Calculations on ZnV2O2F8 (P-1, #2) with r²SCAN+rVV10 yield a gap slope with pressure of -34.6 meV/GPa, a computed gap slope with log volume of 0.59 eV, a computed least direct gap slope with log volume of 0.46 eV and a hydrostatic bulk modulus of 17.1 GPa. With DFT-r2SCAN, we obtain for CuB2S4O16 (P-1) a gap slope with pressure of -101 meV/GPa, a computed gap slope with log volume of 2.57 eV, a computed least direct gap slope with log volume of 2.58 eV and a hydrostatic bulk modulus of 25.4 GPa. Calculations on Ag2SnTeS2 (Imm2, #44) with r²SCAN+rVV10 yield a gap slope with pressure of 16.5 meV/GPa, a computed gap slope with log volume of -0.85 eV, a computed least direct gap slope with log volume of -0.85 eV and a hydrostatic bulk modulus of 51.6 GPa. Calculations on ZrMoO4 (I4_1/amd, #141) with r²SCAN+U yield a gap slope with pressure of 0.8 meV/GPa, a computed gap slope with log volume of -0.21 eV, a computed least direct gap slope with log volume of -1.13 eV, a log moment slope with log volume of 0.32 and a hydrostatic bulk modulus of 270 GPa. Calculations on Zn3(VO)2(PO4)4 (Fmm2, #42) with DFT-r2SCAN yield a gap slope with pressure of -2.7 meV/GPa, a computed gap slope with log volume of 0.13 eV, a computed least direct gap slope with log volume of 0.03 eV and a hydrostatic bulk modulus of 48.5 GPa. Calculations on Li2Ta4O11 (R-3c, #167) with DFT-r2SCAN yield a gap slope with pressure of 16.7 meV/GPa, a computed gap slope with log volume of -2.84 eV, a computed least direct gap slope with log volume of -2.93 eV and a hydrostatic bulk modulus of 170 GPa. Calculations on SrMgH4 (Cmc2_1, #36) with DFT-r2SCAN yield a gap slope with pressure of -54.2 meV/GPa, a computed gap slope with log volume of 2.12 eV, a computed least direct gap slope with log volume of 2.00 eV and a hydrostatic bulk modulus of 39.1 GPa. With DFT-r2SCAN, we obtain for IrF4 (P2_12_12_1, #19) a gap slope with pressure of 6.1 meV/GPa, a computed gap slope with log volume of -0.27 eV, a computed least direct gap slope with log volume of -0.27 eV, a log moment slope with log volume of 0.03 and a hydrostatic bulk modulus of 44.5 GPa. With r²SCAN+rVV10, we obtain for HgC12N6H8Cl2 (P-1, #2) a gap slope with pressure of -109 meV/GPa, a computed gap slope with log volume of 1.38 eV, a computed least direct gap slope with log volume of 1.38 eV and a hydrostatic bulk modulus of 12.7 GPa. With r²SCAN+U, we obtain for ZnCoFe4O8 (F-43m, #216) a gap slope with pressure of -19.6 meV/GPa, a computed gap slope with log volume of 3.61 eV, a computed least direct gap slope with log volume of 1.53 eV, a log moment slope with log volume of 0.07 and a hydrostatic bulk modulus of 184 GPa. Calculations on Zn2MnTeO6 (C2/c, #15) with r²SCAN+U yield a gap slope with pressure of 8.5 meV/GPa, a computed gap slope with log volume of -1.24 eV, a computed least direct gap slope with log volume of -1.15 eV, a log moment slope with log volume of 0.07 and a hydrostatic bulk modulus of 146 GPa. With DFT-r2SCAN, we obtain for Zn2SiO4 (I-42m) a gap slope with pressure of 32.2 meV/GPa, a computed gap slope with log volume of -3.65 eV, a computed least direct gap slope with log volume of -3.49 eV and a hydrostatic bulk modulus of 113 GPa. With r²SCAN+U, we obtain for AgZnCo2F8 (Cmmm, #65) a gap slope with pressure of 7.5 meV/GPa, a computed gap slope with log volume of -0.83 eV, a computed least direct gap slope with log volume of -0.84 eV, a log moment slope with log volume of 0.04 and a hydrostatic bulk modulus of 111 GPa. With DFT-r2SCAN, we obtain for CoGeS (P2_1, #4) a gap slope with pressure of 3.8 meV/GPa, a computed gap slope with log volume of -0.52 eV, a computed least direct gap slope with log volume of -0.86 eV and a hydrostatic bulk modulus of 137 GPa. Calculations on KDyP4O12 (C2/c, #15) with DFT-r2SCAN (remark: 4f levels left out) yield a gap slope with pressure of 126 meV/GPa, a computed gap slope with log volume of -4.71 eV, a computed least direct gap slope with log volume of -4.56 eV and a hydrostatic bulk modulus of 37.3 GPa. With r²SCAN+U+rVV10, we obtain for VOBr2 (Immm) a gap slope with pressure of -20.5 meV/GPa, a computed gap slope with log volume of 0.54 eV, a computed least direct gap slope with log volume of -0.99 eV, a log moment slope with log volume of 0.31 and a hydrostatic bulk modulus of 26.5 GPa. Calculations on BaSiP2 (I-42d, #122) with r²SCAN+rVV10 yield a gap slope with pressure of -89.6 meV/GPa, a computed gap slope with log volume of 4.97 eV, a computed least direct gap slope with log volume of 4.97 eV and a hydrostatic bulk modulus of 55.5 GPa. With r²SCAN+U, we obtain for Fe3(BO3)2 (Pnnm, #58) a gap slope with pressure of -14.2 meV/GPa, a computed gap slope with log volume of 2.04 eV, a computed least direct gap slope with log volume of 1.93 eV, a log moment slope with log volume of 0.06 and a hydrostatic bulk modulus of 143 GPa. With DFT-r2SCAN, we obtain for KBiF6 (Ia-3) a gap slope with pressure of -18.3 meV/GPa, a computed gap slope with log volume of 0.33 eV, a computed least direct gap slope with log volume of -0.07 eV and a hydrostatic bulk modulus of 17.9 GPa. Calculations on KBa4Bi3O (I4/mcm) with r²SCAN+rVV10 yield a gap slope with pressure of 32.9 meV/GPa, a computed gap slope with log volume of -0.89 eV, a computed least direct gap slope with log volume of -0.46 eV and a hydrostatic bulk modulus of 27.0 GPa. With r²SCAN+U, we obtain for FeV2O6 (C2/c, #15) a gap slope with pressure of -31.6 meV/GPa, a computed gap slope with log volume of 1.95 eV, a computed least direct gap slope with log volume of 1.98 eV, a log moment slope with log volume of -0.03 and a hydrostatic bulk modulus of 61.5 GPa. Calculations on Ho2S3 (P21/m) with DFT-r2SCAN (remark: 4f levels left out) yield a gap slope with pressure of -38.6 meV/GPa, a computed gap slope with log volume of 2.86 eV, a computed least direct gap slope with log volume of 2.86 eV and a hydrostatic bulk modulus of 74.1 GPa. Calculations on CaTi2O4-type FeCr2O4 with r²SCAN+U yield a gap slope with pressure of 1.6 meV/GPa, a computed gap slope with log volume of -0.33 eV, a computed least direct gap slope with log volume of -0.48 eV, a log moment slope with log volume of 0.12 and a hydrostatic bulk modulus of 210 GPa. Measurements on FeCr2O4 (phase not stated) find a bulk modulus of 203.3 GPa (293 K, cubic, from single-crystal elastic constants). Calculations on OsSbSe (P2_1/c, #14) with DFT-r2SCAN yield a gap slope with pressure of 13.1 meV/GPa, a computed gap slope with log volume of -1.91 eV, a computed least direct gap slope with log volume of -2.23 eV and a hydrostatic bulk modulus of 146 GPa.